compound, symmetry, case, method, remark, nearest-neighbor Ga–Si distance (4 Si atoms) [Å], Ga–Si stretching force constant for the 4 nearest Si neighbors [eV/Å²]
3C-SiC, "F-43m, #216", "gallium incorporated on the carbon sublattice, q = +2, spin state 2S = 3", DFT (PBEsol), "its small supercell probably lowers the symmetry; from a small supercell, whose images affect the defect strongly", 2.25, 10.8